DFT results

Q: What does r2SCAN+rVV10 give for La₄SnAsTe₂ (P2/m)?
A: The average interband ε₂ between 800 and 2500 nm is 4.6.

Q: What does r²SCAN give for Sr₄Pt₂Ag (R3̄m)?
A: The average interband ε₂ between 800 and 2500 nm is 27.

Q: What does r²SCAN give for Zr₅RuSb₃ (P6₃/mcm)?
A: The average interband ε₂ between 800 and 2500 nm is 37.

Q: What does r²SCAN give for Ca₃CuIn₃Ge₂ (P6̄2m)?
A: The average interband ε₂ between 800 and 2500 nm is 27.

Task: estimate the r²SCAN result for ZrRh₄Zn₂Al (P4/mmm).
Answer: average interband ε₂ between 800 and 2500 nm 25

Q: What does r²SCAN give for Ru₂PtGa₃ (Cmmm)?
A: The average interband ε₂ between 800 and 2500 nm is 20.

Q: What does r²SCAN give for NiIr₃ (P6̄m2)?
A: The average interband ε₂ between 800 and 2500 nm is 86.

Q: What does r2SCAN+rVV10 give for Zn₃SnSb₃ (R3̄)?
A: The average interband ε₂ between 800 and 2500 nm is 29.

Task: estimate the r²SCAN result for La₂IrGe₃ (Fmmm).
Answer: average interband ε₂ between 800 and 2500 nm 25

Task: estimate the r²SCAN result for YRhPt (Imma).
Answer: average interband ε₂ between 800 and 2500 nm 41

Task: estimate the r²SCAN result for RuPdZnGa (Pmmm).
Answer: average interband ε₂ between 800 and 2500 nm 17

Task: estimate the r²SCAN result for ZrZnInGa (Pmmm).
Answer: average interband ε₂ between 800 and 2500 nm 12